Calculated properties

SrTiO3(100)/Ba3TiS5(001) heterojunction / r²SCAN+rVV10 with HSE06 band edges / VBM of SrTiO3 relative to Ba3TiS5: -2.70 eV / CBM of SrTiO3 relative to Ba3TiS5: -1.56 eV
CaCl2(010)/Cu2CdSiS4(110) heterojunction / r²SCAN+rVV10 with HSE06 band edges / VBM of CaCl2 relative to Cu2CdSiS4: -2.83 eV / CBM of CaCl2 relative to Cu2CdSiS4: 1.86 eV
NaF(100)/CaF2(111) heterojunction / r²SCAN+rVV10 with HSE06 band edges / VBM of NaF relative to CaF2: 0.198 eV / CBM of NaF relative to CaF2: -0.459 eV
NaF(100)/Ag2ZnSiS4(010) heterojunction / r²SCAN+rVV10 with HSE06 band edges / VBM of NaF relative to Ag2ZnSiS4: -2.94 eV / CBM of NaF relative to Ag2ZnSiS4: 2.92 eV
SnO2(100)/ScAlN2(010) [wurtzite (10-10)] heterojunction / r²SCAN+rVV10 with HSE06 band edges / VBM of SnO2 relative to ScAlN2: -1.47 eV / CBM of SnO2 relative to ScAlN2: -2.83 eV
K3P(10-10)/Zn2PN3(100) heterojunction, lattice match 2 / r²SCAN+rVV10 with HSE06 band edges / VBM of K3P relative to Zn2PN3: 1.88 eV / CBM of K3P relative to Zn2PN3: -1.46 eV
cubic ZrO2(111)/CaMg2Bi2(0001) heterojunction / r²SCAN+rVV10 with HSE06 band edges / VBM of ZrO2 relative to CaMg2Bi2: -5.03 eV / CBM of ZrO2 relative to CaMg2Bi2: -0.604 eV
hexagonal MoS2(0001)/cubic LaAlO3(110) heterojunction / r²SCAN+rVV10 with HSE06 band edges / VBM of MoS2 relative to LaAlO3: 2.00 eV / CBM of MoS2 relative to LaAlO3: -1.42 eV
Pnna BiTaO4(110) on Fd-3m C(111) / r²SCAN+rVV10 with HSE06 band edges / VBM of BiTaO4 relative to C: -1.19 eV / CBM of BiTaO4 relative to C: -2.28 eV
TiO2(112) [I4_1/amd]/FeS2(100) heterojunction / r²SCAN+rVV10 with HSE06 band edges / VBM of TiO2 relative to FeS2: -1.96 eV / CBM of TiO2 relative to FeS2: -0.603 eV
SrO(100)/BaSnO3(100) heterojunction / r²SCAN+rVV10 with HSE06 band edges / VBM of SrO relative to BaSnO3: -0.756 eV / CBM of SrO relative to BaSnO3: 1.43 eV
Fm-3m KF(100) on R-3m RbNdO2(0001), fit 2 / r²SCAN+rVV10 with HSE06 band edges (remark: 4f levels left out) / VBM of KF relative to RbNdO2: -4.88 eV / CBM of KF relative to RbNdO2: -1.27 eV